Task: estimate the r2SCAN+SOC result for AcH2I (space group P-3m1).
Answer: valence spin splitting 0.00 meV, valence spin splitting coefficient α 0.00 eV Å, conduction spin splitting 0.00 meV and conduction spin splitting coefficient α 0.00 eV Å

Q: What does r2SCAN+SOC give for WO3 (space group P21/c)?
A: The valence spin splitting is 0.00 meV, the valence spin splitting coefficient α is 0.00 eV Å, the conduction spin splitting is 0.00 meV and the conduction spin splitting coefficient α is 0.00 eV Å.

Task: estimate the r2SCAN+SOC result for CsAgTeF6 (space group P1).
Answer: valence spin splitting 12 meV, conduction spin splitting 22 meV and conduction spin splitting coefficient α 0.25 eV Å

Q: What does r2SCAN+SOC give for Li2SrCaSb2 (space group P-3m1)?
A: The valence spin splitting is 0.00 meV, the valence spin splitting coefficient α is 0.00 eV Å, the conduction spin splitting is 0.00 meV and the conduction spin splitting coefficient α is 0.00 eV Å.